Calculated properties

formula & functional & remark & result \\
\hline
crystalline Nb$_{3}$TiN$_{4}$/HfSiO$_{4}$, interfacial oxygen 7 nm⁻² & r2SCAN & a learned potential made the glass & work function of the separated electrode 6.005 eV \\
Pm-3m LaPb3(100) on Fm-3m ScN(100) & r2SCAN+rVV10 & this method failed a lab check: work of separation & work of separation W$_{sep}$ 0.92 J/m^2 \\
SrV$_{2}$O$_{6}$ (001) [Pnma]/AlInP$_{2}$ (100) [P$\bar{4}$m2] [zincblende (110)] heterojunction & r2SCAN+rVV10 with HSE06 band edges & - & valence band offset ΔE$_{v}$ (positive if lower in AlInP$_{2}$) -2.92 eV; conduction band offset ΔE$_{c}$ (positive if lower in AlInP$_{2}$) -0.90 eV \\
Co$_{3}$O$_{4}$ (100) [Fd$\bar{3}$m]/NdSF (001) [P4/nmm] heterojunction & r2SCAN+rVV10 with HSE06 band edges & 4f levels left out & valence band offset ΔE$_{v}$ (positive if lower in NdSF) 0.14 eV; conduction band offset ΔE$_{c}$ (positive if lower in NdSF) 1.29 eV \\
IrO$_{2}$ (101) [P4$_{2}$/mnm] on a GeTe (11$\bar{2}$0) [R3m] substrate & r2SCAN+rVV10 & - & shortest distance across the interface 1.82 Å; interface dipole (ID) 0.90 eV \\
BaTe$_{2}$ (112) [I4/mcm] on a BaTiO$_{3}$ (010) [Amm2] substrate & r2SCAN+rVV10 & - & work of separation W$_{sep}$ 0.95 J/m^2; shortest distance across the interface 2.50 Å; interface dipole (ID) 0.04 eV \\
LaOCl (001) [P4/nmm] on an Ag (100) [Fm$\bar{3}$m] substrate & r2SCAN+rVV10 & this method missed its lab check & film-normal component of the film material's bulk static dielectric tensor 10.5; optical dielectric constant of the film's bulk crystal along the film normal 3.95 \\
LaZn (110) [Pm$\bar{3}$m] on a ScAlO$_{3}$ (001) [Pnma] substrate & r2SCAN+rVV10 & - & shortest distance across the interface 2.33 Å; interface dipole (ID) -0.19 eV \\
film of Y$_{0.6}$Er$_{0.4}$O$_{1.5}$ on 4H-SiC & r2SCAN & a learned potential made the glass & mass density of the insulator 6.437 g/cc; ion-clamped dielectric constant of the insulator 3.768 \\
Sr3Ru on amorphous HfO2 & r2SCAN & a learned potential made the glass & work function of the separated electrode 2.624 eV \\
PtP$_{2}$ (100) [Pa$\bar{3}$] on a LaSF (001) [P4/nmm] substrate & r2SCAN+rVV10 & - & work of separation W$_{sep}$ 1.46 J/m^2; shortest distance across the interface 2.60 Å; interface dipole (ID) 1.00 eV \\
Y$_{3}$Si$_{5}$/Si (001) stack, with interfacial O & r2SCAN & - & areal energy density of the interface -0.02 J/m^2 \\
amorphous SiO2/largely crystalline HfO2 with an oxide layer of 75% Ta and 25% Mo & r2SCAN & a learned potential made the glass & V$_{t}$ shift -0.332 V; Δt (thickness added to the stack) 3.626 Å; formation energy E$_{f}$ per cation (crystalline oxide reference) 0.111 eV \\
MgF$_{2}$ (101) [P4$_{2}$/mnm]/MgB$_{4}$ (001) [Pnma] heterojunction & r2SCAN+rVV10 with HSE06 band edges & - & valence band offset ΔE$_{v}$ (positive if lower in MgB$_{4}$) -7.11 eV; conduction band offset ΔE$_{c}$ (positive if lower in MgB$_{4}$) 1.85 eV \\
Ni (001) coating on Ta-terminated TaN (0001) (tungsten carbide type) & r2SCAN+rVV10 & - & work of separation W$_{sep}$ 6.25 J/m^2; work of adhesion W$_{ad}$ (at most 2γ_metal) 5.83 J/m^2; wetting angle θ 0 degrees; film–substrate separation 2.06 Å \\
Mo$_{2}$C/Si (001) stack & r2SCAN & - & areal energy density of the interface 1.06 J/m^2 \\